orthorhombic intermetallic Pt8Au (Immm) by BEEF-vdW (remark: doubtful: it includes the strain energy of another functional's geometry) => formation energy from the elements 0.04 eV per atom
Ca2Al3Si4 (P21) by DFT-HSE06 => N(E) within ~0.4 eV of E_F 0.283 states/eV per atom
cubic calcium titanium oxide (Ca6TiO8) (Fm-3m), point defect O_i (q = 0), 30-atom cell, μ_i = μ_i(pure element) by DFT-r2SCAN => formation energy 0.58 eV
InAlO3, (100) film, about 10 Å thick (on the ordered crystal's own axes), with Se for the outermost O by MS-PBEl => CBM depth below vacuum 4.41 eV
TaNbRu (Fmm2) by DFT-PBEsol => volume 16.2 Å³/atom
calcium gold antimonide (CaAuSb), (10-10) thin film, ~8 Å thick, outermost Au replaced by Ag by N12-SX => ionisation energy 4.03 eV
monoclinic barium lanthanum copper sulfide (Ba2LaCu5S6) (C2/m), point defect N_S (3-fold site), substitution level 1/12 by DFT-r2SCAN => lattice parameter a 13.83 Å, cell parameter along the b axis 4.102 Å, c 10.15 Å, average distance from the dopant site to its 3 nearest neighbors 1.977 Å, volume change per atom -1.543 %
monoclinic Cs4TeSe5 (Cm) by DFT-PBEsol => hole effective mass (harmonic mean over directions) 1.270 m_0, energy relative to the composition-weighted average of Cs2Te3 and Cs2Se3 in their Cmc21 forms -25.70 meV/atom
(10-10) hexagonal intermetallic Ca5ZnPb3 surface (P63/mcm), film 8.1 angstroms in thickness by DFT-HSE06 (remark: doubtful: it includes the strain energy of another functional's geometry) => surface energy γ 0.74 J/m²
La5NS4 (I4/mmm), (110) surface, 8.6 Å film by r²SCAN+SOC => theoretical bandgap energy 0.00 eV
La6IrO12 (R-3), neutral O vacancy (next to 1 Ir), 38-atom cell, from the pure elements by DFT-HSE06 => formation energy 2.32 eV
(110) tetragonal intermetallic ScZr4Ru5 surface (P4/mmm), film 9.1 angstroms in thickness by vdW-DF-cx => work function Φ 3.84 eV
trigonal barium iron tin oxide (Ba3Fe2SnO9) (P-3m1) by DFT-PBEsol => VRH shear modulus G 91.07 GPa, isotropic Young's modulus in the Voigt–Reuss–Hill (VRH) scheme 228.3 GPa, elastic stiffness constant C11 284.7 GPa, elastic stiffness constant C12 94.85 GPa, elastic stiffness constant C13 83.69 GPa, elastic stiffness constant C33 294.3 GPa
MgCdSTe (Pmc21) by DFT-r2SCAN => volume 28.8 Å³/atom
rhombohedral cesium lead arsenide (CsPbAs) (R3m), (010) facet, film 6.5 angstroms in thickness by DFT-r2SCAN => CBM depth below vacuum 2.44 eV
AlN (P42/mnm), (110) surface, 13.1 Å film by DFT-PBEsol => ionisation energy 5.77 eV; vs experiment: AlN (P63mc): ionisation energy = 9.5 eV (air-exposed epitaxial film, unchanged after sputter and anneal, synchrotron ARUPS)